Simulation summary

1. aqueous [Hg(SO₄)(OH)(H₂O)₂]⁻ ion, seesaw, singlet, ligand bound by 1 sulfuryl O; ligand, in any protonation state: sulfate: B3LYP-D4/C-PCM with 12 explicit outer waters mean bond length from Hg to the ligand's sulfuryl O 2.083 Å, mean bond length from Hg to hydroxide 2.046 Å, mean bond length from Hg to water 2.683 Å, number of hydrogen bonds donated to the outer waters 5, number of hydrogen bonds accepted from the outer waters 8